Calculated properties

## InSbTe₂ (R3m, no. 160)
hybrid DFT (HSE06) results
computed minimum direct band gap: 0.53 eV

## Sc3Rh7P4 (C2/m)
r2SCAN+rVV10 results
second-highest principal plasma energy divided by the highest: 0.82
solar absorptance of a flat surface: 46 %
visible light transmittance of a film 10 nm thick: 21 %
LSPR quality factor −ε′/ε″ (λ = 633 nm): 0.00
633 nm reflectivity: 52 %
polarization-dependent reflectance difference (633 nm): 1 points

## AgZn₂AlSe₄ (I4̄, no. 82)
r2SCAN+rVV10 results
volumetric mass density: 5.17 g cm⁻³
energy relative to the most stable decomposition products: 20 meV/atom
crystal binding energy relative to isolated atoms: 3.39 eV per atom

## KZn₂(BO₃)Cl₂ (R32, no. 155)
DFT (r2SCAN) results
shear modulus μ: 15 GPa
Young's modulus: 38 GPa

## alpha-gallium fluoride, temperature: 300
hybrid DFT (HSE06) results
largest eigenvalue of the κ_l tensor at room temperature (HSE06 + BTE): 10.05 W/m-K
average isotopically pure lattice thermal conductivity at room temperature (BTE, HSE06): 8.13 W/m-K
four-phonon scattering rate normalized to the total rate for heat-carrying phonons at room temperature (BTE at the HSE06 level): 9.4 %
phonon MFP at 50% of cumulative κ_L at room temperature from the HSE06 Boltzmann transport equation: 14.8 nm
a-axis lattice thermal conductivity at room temperature (BTE, HSE06): 7.14 W/m-K
lattice thermal conductivity along the b axis at room temperature from the Boltzmann transport equation with HSE06: 7.14 W/m-K

## NaAlSe₂ (I4/mcm, no. 140)
AMSET without the carriers' screening of phonons (r2SCAN's bands fitted to HSE06's, with spin-orbit coupling) results
POP share of the total electron scattering rate at 600 K (pure crystal): 98 %
ratio of the maximum n-type power factor along the best axis to the worst-axis power factor at the same carrier concentration (AMSET, 600 K): 1.1
(S²σ)_max along the best-performing axis (n-type, T = 600 K, AMSET): 1.9 μW/(cm K²)
σ (AMSET, n_e = 10¹⁹ cm⁻³, T = 600 K): 44 S/cm
electron drift mobility μ computed using AMSET at a carrier density of 10¹⁹ cm⁻³ and 600 K: 28 cm² V⁻¹ s⁻¹

## LuAl₃C₃ (P6₃/mmc, no. 194), (101̄1)-oriented surface
DFT (r2SCAN) results
remark: may be polar
γ_surf: 2.2 J m⁻²

## Mg₂Sn₂As₃P (C2, no. 5)
DFT (r2SCAN) results
LTC in the direction of easiest heat flow at room temperature from the phonon Boltzmann equation at the r2SCAN level: 14.16 W/m-K

## Pt3Al (Pm-3m)
DFT (r2SCAN) results
shear modulus μ: 100 GPa
Young's modulus: 265 GPa

## cadmium tin phosphide chalcopyrite
Boltzmann equation in r2SCAN results
off-diagonal fraction κ_OD/κ_L at room temperature (BTE, r2SCAN): 0.60 %
anisotropy factor κ_lat(max)/κ_lat(min) at room temperature from the BTE with the r2SCAN meta-GGA: 1.04
minimum over directions of the lattice thermal conductivity κ_l at room temperature from r2SCAN Boltzmann transport: 16.93 W/m-K
mean phonon Γ/ω at room temperature (r2SCAN BTE): 0.48 %
orientation-averaged phonon thermal conductivity at room temperature from r²SCAN Boltzmann transport calculations: 17.17 W/m-K
observed: thermal conductivity = 14 W/(m K) (chalcopyrite, 300 K)

## Sc₂InS₄ (Fd3̄m, no. 227)
r2SCAN with the coupling to phonons results
r2SCAN electronic specific heat coefficient γ, including any spin-orbit correction: 13.52 mJ/(mol K²)

## Sr₂Ag₃ (Cmcm, no. 63)
DFT (r2SCAN) results
formation energy per atom: -0.3 eV per atom

## chalcopyrite copper gallium diselenide
hybrid DFT (HSE06) results
computed minimum direct band gap: 1.36 eV
computed band gap in the presence of spin-orbit coupling: 1.30 eV
volumetric mass density: 5.46 g cm⁻³
energy relative to the most stable decomposition products: -92 meV/atom
observed: band gap = 1.68 eV (chalcopyrite), band gap = 1.7 eV (chalcopyrite), density = 5.45 g/cm³ (chalcopyrite)

## Re2Se3S (P-1)
r2SCAN+rVV10 results
shear modulus μ: 35 GPa
Young's modulus: 87 GPa

## LiBS₃ (P2₁/c, no. 14)
r2SCAN+rVV10 results
atomic volume: 18 Å³/atom

## Ba₂PtAl (R3m, no. 160)
DFT (r2SCAN) results
bulk modulus B_0: 15 GPa

## Hf₂ZrO (Cc, no. 9)
DFT (LDA) results
atomic volume: 17 Å³/atom

## Sc₄MgIn₃ (I4/mmm, no. 139), (1 1 0)-oriented surface
DFT (r2SCAN) results
γ_surf: 1.2 J m⁻²

## karrooite (MgTi2O5) (Cmcm)
DD-r2SCANH results
computed band gap: 5.2 eV
observed: band gap = 3.6 eV (298 K)

## In2AlN3 (P63mc)
HSEsol results
net magnetic moment μ: 0.0 μB per atom

## BGGS (P1, no. 1)
r2SCAN with independent particles and HSE06's gap, at 589 nm results
birefringence at 589 nm (if below the direct band gap): 0.059
refractive index at 589 nm (for photon energies below the direct gap): 2.40

## Hf4GaGe (I422)
Ziman's formula (on r2SCAN's electron-phonon coupling, with PBEsol's spin-orbit correction) results
(1/ρ)(dρ/dT) of the phonon-limited resistivity at room temperature in r2SCAN with any SOC correction: 0.354 % per K

## ZnMnCl₄ (P2₁/c, no. 14)
r2SCAN+U+rVV10 results
formation energy per atom: -1.5 eV per atom

## Zr₃Rh (I4̄2m, no. 121), spin-unpolarized
DFT (r2SCAN) results
atomic volume: 21 Å³/atom